First-principles data

At the N12 level, the (0001) surface plane of Ti$_6$Ta$_2$Mo intermetallic (P$\bar{3}$) (11.2 Å film) shows a calculated band gap of 0.0 eV. At the HSEsol level, a (110) film of Nb4W3Mo4 (about 9 Å thick (on the ordered crystal's own axes)) shows a calculated band gap of 0.0 eV. According to GGA-PBEsol, Mg$_3$SeTe$_2$ (Cc) has a calculated band gap of 2.2 eV. According to LDA, the (1 1 0) surface plane of Cu$_4$Si (copper silicide) (I4/m) (4.0 Å film) has a calculated band gap of 0.0 eV. According to HSE06, La$_2$SbSe (R$\bar{3}$m) has a calculated band gap of 0.0 eV. At the SG4 level, the (1 1 0) surface plane of CaLa$_3$Pt$_2$ intermetallic (Pmc2$_1$) (4.3 Å film) shows a calculated band gap of 0.0 eV. At the r²SCAN level, the (010) surface of MgZn3SSe3 (Cm) (10.0 Å film) shows a calculated band gap of 2.8 eV. At the GGA-PBEsol level, BaWFeP2 (I-4m2) shows a calculated band gap of 0.0 eV. At the LDA level, a nanosheet of F$_2$H$_2$Sn (P2$_1$) (1 layer) shows a calculated band gap of 4.2 eV. At the GFN1-xTB (tight binding) level, Pt$_5$SSe$_3$ (P1) shows a calculated band gap of 0.0 eV. According to rMS-RPBEl, the (1 0 0) surface plane of Fe$_2$PdNi intermetallic (I4/mmm) (5.4 Å film) has a calculated band gap of 0.0 eV. According to HSE06, TiV$_2$ intermetallic (I4/mmm) has a calculated band gap of 0.0 eV. At the HISS level, the (11$\bar{2}$0) surface plane of MoRu$_7$ intermetallic (P$\bar{6}$m2) (5.4 Å film) shows a calculated band gap of 0.0 eV. According to LDA+SOC, As (P$\bar{3}$m1) has a calculated band gap of 0.0 eV. In experiments on As (grey amorphous), the band gap is 1.2 eV (300 K). According to LDA, the (110) surface of MgSc2Fe (P4/mmm) (6.6 Å film) has a calculated band gap of 0.0 eV. According to HISS, Pt$_3$AuSb$_8$ (platinum gold antimonide) (R$\bar{3}$) has a calculated band gap of 0.0 eV. According to HISS, MoCo$_3$Si$_5$ (molybdenum cobalt silicide) (P3m1) has a calculated band gap of 0.0 eV. At the HSE06 level, the (1 0 0) surface plane of ScNiC$_2$ (scandium nickel carbide) (P4/nmm) (5.0 Å film) shows a calculated band gap of 0.0 eV. According to BEEF-vdW, a sheet of TaMo3S4Se4 (Pm) (1 layer) has a calculated band gap of 0.0 eV. According to r²SCAN, the (11$\bar{2}$0) surface plane of Ni$_2$CuAl$_2$ intermetallic (P3m1) (7.9 Å film) has a calculated band gap of 0.0 eV. According to TM, La$_6$PSb$_5$ (C2/m) has a calculated band gap of 0.0 eV. At the HSE06+D3 level, a nanosheet of TiSnPtS$_6$ (titanium tin platinum sulfide) (R3) (2 layers) (remark: doubtful: the cells may differ in a second way, such as a distortion that only some of them made, so their differences needn't come from the stated change) shows a calculated band gap of 1.7 eV. According to GW (G0W0@PBEsol), BN$_2$Sc (P3m1) has a calculated band gap of 3.0 eV. At the GGA-PBEsol level, a (1 1 0)-oriented half-Heusler RhSbTi surface (F$\bar{4}$3m) (4.3 Å film) shows a calculated band gap of 0.2 eV.